According to LAK on r²SCAN geometries, an In atom (bonded to 6 O; 3.59 Å from the defect) at an O vacancy holding two H (charge +2; as one H on metal and a hydroxyl; the missing O was bonded to 1 In and 2 Ga; nearest metals Ga at 2.0 Å, In at 2.0 Å, Ga at 2.5 Å, Zn at 3.5 Å and Ga at 3.5 Å) in amorphous In-Ga-Zn oxide (In:Ga:Zn = 2:3:1) (remark: such values missed their lab check, which had only other elements; a learned potential made the glass; the sign means little, as η is near 1) has a quadrupole coupling C_Q of ¹¹⁵In of -107 MHz. According to r2SCAN, an O atom (bonded to 2 In and 2 Ga; 2.51 Å from the defect) at an O vacancy holding one H (charge -1; as H on metal; the missing O was bonded to 3 In and 1 Ga; nearest metals In at 2.0 Å, Ga at 2.1 Å, In at 2.2 Å, In at 2.4 Å and Ga at 3.2 Å) in amorphous indium gallium oxide with an atomic In:Ga ratio of 1:1 (remark: such values missed their lab check; a learned potential made the glass; it may ionize in a larger cell; metals trap two of the electrons, and in HSE06 such forms are almost never as stable as charge +1) has a quadrupole coupling C_Q of ¹⁷O of 3.20 MHz and a field-gradient asymmetry η of 0.77. At the r²SCAN + transition-state theory with a kT/h prefactor level, a Si_3≡Si• centre near the interface of SiO2 on Si0.75Ge0.25(001) strained to Si (0.8 Å into the Si0.75Ge0.25 from interface 2, total charge 0, reaction: Si-H → bare Si + H in a nearby bond) (remark: one path at one site in one model; the products have a lower arrangement; the same calculation in HSE06 missed its lab check) shows a log10 of the zero-point-corrected reverse rate per second (at 125 °C) of 7.3 and a log10 of the zero-point-corrected reverse rate per second (at 400 °C) of 9.8. At the PBEsol level, TiN (Fm-3m, No. 225) (under a constant hydrostatic pressure of 4 GPa, in tension along [111], other stresses relaxed, stress and strain counted from the hydrostatic state) shows a true tensile stress (at 15% tensile strain) of 60.7 GPa. At the HSE06 level, a Si vacancy with added H near the interface of SiO2 on the polar faces of 4H-SiC (3.2 Å into the 4H-SiC from interface 1, the Si face, (0001), of 4H-SiC against SiO2) (remark: one site in one model; the passivant doesn't stay bonded at the defect; the defect moves or rebonds away from this site) shows a net spin moment (charge state +3) of 0.00 μB, a length of the H atom's shortest bond, to Si (charge state +3) of 1.806 Å and an intrinsic atomic orbital (IAO) charge of the H atom (charge state +3) of -0.19 e. At the PW6B95-D3(BJ)//ωB97X-D3(BJ) (ωB97X-V for some structures) level, the gas-phase oxidative addition MoCp(CO)(NO) + H2O → MoHCp(OH)(CO)(NO) (remark: the same calculation in ωB97M-V missed its lab check on transition metals' reaction enthalpies) shows a reaction enthalpy at 298 K of -66.8 kJ/mol. At the HSE06 on r²SCAN+rVV10 geometries level, layered hexagonal (held flat) Al0.83Sc0.17N with Y on 16.7% of the cation sites (stress-free, one quasi-random Al32Sc8Y8N48 cell) (remark: not checked against measurements) shows a highest filled level relative to the wurtzite phase's (aligned at the anions) of 1.13 eV and a lowest empty level relative to the wurtzite phase's (aligned at the anions) of -0.47 eV. According to PBE0-D3(BJ)//ωB97X-D3(BJ), the removal of C2H4 from gaseous ZnCl2(C2H4) to leave ZnCl2 (remark: not checked against measurements) has a bond dissociation energy at 0 K of 0.35 eV. At the RPBE//rev-vdW-DF2 level, SiH2Cl2 surface species on a Mo5Si3(110) slab with silicon termination (remark: the same calculation in rev-vdW-DF2 missed its lab check) shows an adsorption energy (negative if bound) of -0.47 eV and a formation energy (against HCl(g), SiH4(g) and H2(g)) of -1.89 eV. At the one-shot HSE06 on r²SCAN+rVV10 orbitals and geometries level, a free-standing (110) film of 10 cation layers cut from rock salt (Fm-3m) MgO (2×2 cell, with 1 H2O taken up on each face per 50 Å² cell) (remark: the same calculation in r2SCAN+rVV10 missed its lab check) shows a surface energy (mean of both faces, relative to the crystal and free H2O at 0 K) of 1.61 J/m2 and an energy change from the bare film (per H2O taken up, negative if favorable) of -2.482 eV. At the HSE06 level, Co on Hf's site in monoclinic HfO2 (P21/c) (net spin 3 μB at charge +2 and 2 μB at charge +1, in a metastable form at charge +2) (remark: the same atoms are lower as another defect; the spin is unsure; the host also self-traps holes; from an extrapolated curve; such barriers missed their lab check, and real ones can be far lower) shows a classical capture barrier from the configuration-coordinate curves (hole capture at charge +1) of 0.18 eV and a Marcus capture barrier (hole capture at charge +1) of 0.20 eV. At the PBEsol level, wurtzite AlN with Y on 25% of the cation sites, with the dopants filling whole columns along c (stress-free, Al36Y12N48 cell, uniform polarization reversal through the layered hexagonal structure) shows a spontaneous polarization (half the charge switched along c) of 111.3 μC/cm². At the RPBE//r²SCAN+rVV10 level, the reaction HCl(g) → Cl* + H* (dissociative adsorption) at the two atoms of one dimer (bare As and bare As) on clean GaAs(001)-c(4×4)β (the dimer is the middle one of its block, 1.28 nm² cell) (remark: not checked against measurements) shows an adsorption energy before reaction (negative if bound) of 0.05 eV and a reaction energy (from the separated reactants to the product) of 0.90 eV. According to PBEsol, the band of the symmetric N-H stretch of NH2 bonded to Si (one mode per cell) at the reacting site after the step N-H* + SiMe3(NMe2) → N-SiMe3* + HNMe2 on dimerized Si(100)-(2×1) slab with one Si–NH2 and one Si–H bond per dimer (all Si–NH2 on the same side of the row) (1.2 nm² cell) (remark: not checked against measurements; the product may have lower forms; rough, from few k-points) has an infrared intensity (per cell, summed over both in-plane directions) of 22 km/mol. According to scalar-relativistic r²SCAN, a pair of neutral C and V atoms in vacuum (lowest electronic state found, spin-unrestricted) has an expectation value of S² (0.35 Å apart) of 0.75, an expectation value of S² (0.4 Å apart) of 0.75, an expectation value of S² (0.45 Å apart) of 0.75, an expectation value of S² (0.5 Å apart) of 3.75, an expectation value of S² (0.6 Å apart) of 3.75 and an expectation value of S² (0.7 Å apart) of 3.76. At the r²SCAN+SOC + Boltzmann transport with a constant relaxation time level, BaCd (Pm-3m, No. 221) (r2SCAN structure) (remark: the same calculation in r2SCAN missed its lab check on Hall coefficients for a constant mean free path) shows an ordinary weak-field Hall coefficient at 295 K (negative if electron-like) of -0.110 ×10⁻¹⁰ m³/C. At the HSE06 on r²SCAN geometries level, an O atom (bonded to 2 In, 1 Ga and 1 Zn; 3.04 Å from the defect) at an O vacancy holding one H (charge +1; as H on metal; the missing O was bonded to 1 Ga and 2 Zn; nearest metals Ga at 1.7 Å, Zn at 2.0 Å, Ga at 3.0 Å, Zn at 3.1 Å and Ga at 3.7 Å) in reduced-density amorphous InGaZnO4 (ρ = 5.53 g cm⁻³) (remark: such values missed their lab check; a learned potential made the glass; the sign means little, as η is near 1) shows a quadrupole coupling C_Q of ¹⁷O of -3.98 MHz. According to transition-state theory on optB88-vdW//r²SCAN+rVV10, MoO2Cl2 adsorbed on a full inhibitor layer of aniline (bound by aniline → C6H6N* + ½ H2; 2.0 per nm²), less one molecule per cell, on bare W(110) (1.48 nm² cell) (remark: not checked against measurements; with estimated vibrations) has a Arrhenius activation energy of molecular desorption (400 °C) of 4.40 eV, a log10 of the rate constant of molecular desorption in s⁻¹ (250 °C) of -24.4, a log10 of the rate constant of molecular desorption in s⁻¹ (400 °C) of -14.9 and a log10 of the rate constant of molecular desorption in s⁻¹ (550 °C) of -9.0. At the r2SCAN level, As-doped Ge (Fd-3m, 8.1×10²⁰ cm⁻³, 1.85 at.% substitutional As) (periodic array of neutral dopants, at the undoped r2SCAN lattice) (remark: rough, as the carriers share unlike valleys) shows a mean linear lattice strain if the cell were freed of 0.208 % and a linear lattice strain per dopant density of 2.57 Å³. According to RPBE on rescaled r²SCAN geometries, a freestanding 1.09 nm thick membrane with (110) surface orientation, made of Ir (Fm-3m, No. 225) (8 atomic layers, with 9.5 N atoms/nm² adsorbed in an ordered layer on the top face, 300 K, current along [1-10]) (remark: not checked against measurements) has a ballistic conductance per width (Fermi level shifted by -0.2 eV) of 20.4 G₀/nm, a ballistic conductance per width (Fermi level shifted by -0.1 eV) of 19.6 G₀/nm, a ballistic conductance per width (Fermi level shifted by +0.1 eV) of 19.9 G₀/nm and a ballistic conductance per width (Fermi level shifted by +0.2 eV) of 19.0 G₀/nm. According to transition-state theory on optB88-vdW//r²SCAN+rVV10, SiHCl3 adsorbed on amorphous Si2N2O surface terminated with 1.7 NH2, 3.4 OH and 3.4 NH groups per nm² (1.18 nm² cell, gas at 10 Pa) (remark: not checked against measurements; includes a surface proton's move; one patch of a glass that a learned potential made; the slab has a lower form) has a log10 of the equilibrium fractional coverage by the intact molecule, ignoring reactions (250 °C) of -9.2. At the r2SCAN level, an In atom (bonded to 5 O; 3.80 Å from the defect) at an O vacancy (charge 0; the missing O was bonded to 1 In, 1 Ga and 2 Zn; nearest metals Ga at 1.6 Å, In at 1.7 Å, Zn at 2.4 Å, Zn at 2.5 Å and Zn at 3.5 Å) in amorphous In-Ga-Zn oxide (In:Ga:Zn = 4:1:1) (remark: such values missed their lab check, which had only other elements; a learned potential made the glass) shows a quadrupole coupling C_Q of ¹¹⁵In of 60 MHz and a field-gradient asymmetry η of 0.46. According to transition-state theory on optB88-vdW//r²SCAN+rVV10, the reaction HfCp(NMe2)3 → C11H22HfN3* + H* (by C-H scission; HfCp(NMe2)3 = (cyclopentadienyl)tris(dimethylamido)hafnium) at a full inhibitor layer of butanal (bound by butanal → C4H7O* + ½ H2; 3.8 per nm²), less one molecule per cell, on clean (0001) surface of ruthenium (1.57 nm² cell, gas at 10 Pa) (remark: not checked against measurements; assumes that the H is carried off; with estimated vibrations) has a log10 of the net rate per site in s⁻¹, ignoring competing reactions (150 °C) of 0.5, a log10 of the net rate per site in s⁻¹, ignoring competing reactions (250 °C) of -0.9 and a log10 of the net rate per site in s⁻¹, ignoring competing reactions (350 °C) of -1.9. At the HSE06 level, an O vacancy near the amorphous SiO2/β-Ga2O3(-201) interface (1.4 Å into the amorphous SiO2 from interface 1, at a site bonded to 2 Si) (remark: one site in one model; not converged with the cell's size; this method missed its lab check) shows a transition level above valence band of β-Ga2O3 (+2/0) of 3.28 eV, a transition level below conduction band of β-Ga2O3 (+2/0) of 0.91 eV, a transition level above valence band of amorphous SiO2 (+2/0) of 4.10 eV and a transition level below conduction band of amorphous SiO2 (+2/0) of 3.37 eV.